First-principles data

## orthorhombic perovskite barium titanate, +5.4% shear strain between [001] and [010]
WC results
electron effective mass: 0.66 m_e
experiment: unstrained BaTiO3 (phase not stated): electron mass 10 m_e (smallest effective mass, slightly oxygen-deficient)

## Cl6 Mg1 Zn2 (C2/m, monoclinic)
vdW-DF-cx results
electron effective mass: 0.45 m_e

## Br6 Pd1 Te2 (P-1, triclinic)
r2SCAN+D3(BJ) results
electron effective mass: 0.83 m_e

## carbon diselenide (CSe2) (Pa-3, cubic), at 6 GPa
DFT-HSE06 results
electron effective mass: 1.30 m_e

## Cd8 S6 Se1 Te1 (Pm, monoclinic), on the lattice of Hg8S6TeSe
DFT-PBEsol results
electron effective mass: 0.09 m_e

## ZrSe2O6 (P-3m1), +1.5% biaxial strain in the (0001) plane
r2SCAN+D3(BJ) results
remark: doubtful
electron effective mass: 0.82 m_e

## Sb4 Sn1 Te7 (P-3m1, trigonal)
vdW-DF2 results
remark: doubtful: the gap is so narrow that the bands may be inverted
electron effective mass: 0.12 m_e

## Li1 Na1 S2 Zn1 (P3m1, trigonal), +0.75% biaxial strain in the (0001) plane
HSE12 results
electron effective mass: 0.23 m_e

## Ge1 S1 Sn1 Te1 (Pm, monoclinic), +1.5% uniaxial strain along [010]
TPSS results
electron effective mass: 0.29 m_e

## phosphorus trifluoride (PF3) (Ama2, orthorhombic), +1.5% biaxial strain in the (100) plane
PBEsol+D3 results
electron effective mass: 1.76 m_e

## Ge1 Li2 S4 Zn1 (I-42m, tetragonal)
DFT-r2SCAN results
remark: doubtful
electron effective mass: 0.42 m_e

## Ba2 Nb1 O6 Tl1 (I4/m, tetragonal)
mTASK results
electron effective mass: 0.30 m_e

## Cu1 Hf1 Li1 S4 Zn1 (P222, orthorhombic), +2% uniaxial strain along [010]
DFT-PBEsol results
electron effective mass: 0.50 m_e

## Ga1 In1 S3 (Cmc21, orthorhombic), +2.4% biaxial strain in the (010) plane
r2SCAN+D3(BJ) results
electron effective mass: 0.22 m_e

## Bi2 O7 Si2 (Fd-3m, cubic)
DFT-PBEsol results
electron effective mass: 0.37 m_e

## indium monofluoride (InF) (Fm-3m, cubic)
DFT-r2SCAN results
electron effective mass: 0.19 m_e

## Ba1 Pb2 Se1 Te2 (Immm, orthorhombic)
DFT-r2SCAN results
electron effective mass: 0.21 m_e

## α-aluminum hydride, at 10 GPa
DFT (LDA) results
electron effective mass: 0.33 m_e

## C10H4N2S2 (P-1), +1% biaxial strain in the (010) plane
HSE06+D3 results
remark: doubtful
electron effective mass: 2.42 m_e

## Rb2BaZn2S4 (C2/m)
TASK results
electron effective mass: 0.60 m_e

## Al1 Lu3 O6 (Cmc21, orthorhombic)
DFT-r2SCAN results
electron effective mass: 0.40 m_e

## Cd2 Mg3 O8 Zn3 (Cm, monoclinic), at 12 GPa
GLLB-SC results
electron effective mass: 0.37 m_e

## Li1 Pb1 Rh1 Ti1 (F-43m, cubic)
TASK results
remark: doubtful
electron effective mass: 3.78 m_e

## Mg2Sc2O5 (P63/mmc)
DFT-PBEsol results
electron effective mass: 0.79 m_e

## FePb2C6P6 (P-3)
rVV10 results
electron effective mass: 0.47 m_e

## S1 Se1 Sn2, free-standing 2D crystal
DFT-PBEsol results
remark: doubtful
electron effective mass: 0.13 m_e

## Hg3 S5 Se1 Zn3 (P1, triclinic)
DFT-PBEsol results
electron effective mass: 0.07 m_e

## Pb2ScBiO6 (Fm-3m)
DFT (LDA) results
electron effective mass: 0.37 m_e

## As1 Cs2 Tl1 (Amm2, orthorhombic)
v2-sregTM results
electron effective mass: 0.61 m_e

## S6 Sn1 Zr2 (P-3m1, trigonal), -3.6% biaxial strain in the (0001) plane, other dimensions held
AK13 results
electron effective mass: 0.67 m_e

## Cu1 Ga1 O6 Si2 (R3, rhombohedral), at 20 GPa
TASK results
electron effective mass: 0.45 m_e

## As1 In3 P2 (P-4m2, tetragonal), P-4m2 order with 44% unlike pairs
DFT-PBEsol results
remark: doubtful: the gap is so narrow that the bands may be inverted
electron effective mass: 0.02 m_e